DFT results

Compound, System, Method, Remark, Result
brookite TiO2 with 1 Al for Ti and 1 F for O in 8 formula units, "lowest arrangement found, stress-free", r2SCAN+rVV10, this method missed its lab check; these methods wrongly put other TiO2 phases below rutile; the brookite cell's phonons weren't tested, total-energy difference (this phase minus rutile) -8.9 meV per formula unit
"Al₂O₃(0001) (α phase, clean surface)", "ordered monolayer of the amine C4H11N (R-NH2 → RNH2*, R = butyl)", rev-vdW-DF2, this kind of calculation missed its lab check, "coverage Γ of lowest E per molecule (tested at 2.56, 3.41 and 5.11) 2.56 molecules/nm²"
gas-phase abstraction Pt(MeCp)(CH3)3 + NH2 → Pt(MeCp)(CH2)(CH3)2 + NH3, -, ωB97M-V//ωB97X-D3(BJ), this method missed its lab check on activation energies, "Δ‡H at 298 K (doublet PES, referenced to separated reactants) 19.7 kJ/mol"
wurtzite AlN alloyed with B at 4.17% of the cation sites, "(0001) film at -3% biaxial strain, one quasi-random Al46B2N48 cell", r2SCAN+rVV10, this method missed its lab check, kt² 2.2 %
an isolated pair of neutral Si and Sb atoms, "lowest electronic state found, spin-unrestricted", scalar-relativistic r2SCAN, "the basis may hold a barely bound electron too tightly; spin-contaminated, so the true ground state's may differ", number of unpaired electrons (nα − nβ) at r = 0.4 Å 1
amorphous In-Ga-Zn oxide (In:Ga:Zn = 5:1:6), "Zn atom (bonded to 4 O; 3.39 Å from the defect) at an O vacancy holding one H (charge -1; as H on metal; the missing O was bonded to 4 In; nearest metals In at 1.7 Å, In at 2.2 Å, In at 2.3 Å, In at 2.6 Å and In at 3.7 Å)", LAK on r2SCAN geometries, "such values missed their lab check; a learned potential made the glass; it may ionize in a larger cell; metals trap two of the electrons, and in HSE06 such forms are almost never as stable as charge +1", ⁶⁷Zn quadrupole coupling constant (C_Q) 13.8 MHz
gas-phase reaction Pd(Me-amd)2 → Pd(Me-amd) + Me-amd, "Me-amd: N,N'-dimethylacetamidinato", CCSD(T)//PBE0-D3(BJ), not checked against measurements; the program warned about an electronic state, bond-breaking enthalpy at 298 K 373.5 kJ/mol
Al_Zr in a-Zr₆₁Ni₃₉, mean over sites, RPBE on r2SCAN geometries, not checked against measurements; a learned potential made the glass; only 1 site gave a value; sites were chosen for an easy hop of the host's atom, impurity–vacancy binding energy with a neighboring V_Zr (positive values mean attraction) 0.03 eV